First-principles data

With r²SCAN, we obtain for InAl3P3As (Pmm2) (+1.5% biaxial strain in the (001) plane, other dimensions held) a mean nearest-neighbour (NN) spacing of 2.437 Å, a min. In–1NN distance of 2.554 Å and a maximum first-shell In–neighbour separation r_max of 2.556 Å.
With HSE, we obtain for RbNbO₃ (R3m) (constrained to the KNbO₃ lattice) a mean nearest-neighbour (NN) spacing of 2.053 Å and a mean Rb-site bond distance (CN = 12) of 2.842 Å.
Calculations on Rb₂H₂Te (C2/c) ((100)-plane biaxial strain: +1.6%, cell clamped out of plane) with r²SCAN yield a mean nearest-neighbour (NN) spacing of 2.448 Å, a min. Rb–1NN distance of 3.511 Å and a maximum first-shell Rb–neighbour separation r_max of 4.421 Å.
Calculations on MoAl4 (I4/m) (on the lattice of CoAl4) with r²SCAN yield a mean nearest-neighbour (NN) spacing of 2.646 Å and a mean Mo-site bond distance (CN = 12) of 2.687 Å.